Simulation summary

a free-standing (001) film of 6 cation layers cut from tetragonal (P42/nmc) HfO2, indexed on a 3.6 × 3.6 × 5.2 Å cell, at -3% biaxial strain, bare by r²SCAN+rVV10 (remark: not checked against measurements; the k-mesh can miss a band edge) => ionisation energy (mean of both faces) 8.08 eV, EA (average of both surfaces) 3.59 eV, theoretical energy gap (counting any surface states) 4.50 eV
freestanding ZrO₂ membrane with (100) faces and 6 cation layers, derived from the polar oIII polymorph (Pca2_1), polar along c, peroxide formed by adding 1 O to each face of the 26 Å² cell by r²SCAN+rVV10 (remark: not checked against measurements; it may have no barrier to the lower form; only metastable; the k-mesh can miss a band edge) => ionisation energy (mean of both faces) 7.29 eV, EA (average of both surfaces) 3.25 eV, theoretical energy gap (counting any surface states) 4.04 eV
unsupported (111) nanosheet comprising 5 cationic layers of m-Hf₀.₅Zr₀.₅O₂ (P21/c), Hf and Zr on alternating planes, each surface covered with 4 H₂O per 49 Å² cell by r²SCAN+rVV10 (remark: not checked against measurements; sensitive to the arrangement of H; the k-mesh can miss a band edge) => IE (higher-E_vac face) 6.42 eV, surface ionization potential on the side where the vacuum level lies lower 6.30 eV, electron affinity referenced to the higher of the slab's two vacuum levels 2.02 eV, χ (surface with lower E_vac) 1.90 eV, theoretical energy gap (counting any surface states) 4.41 eV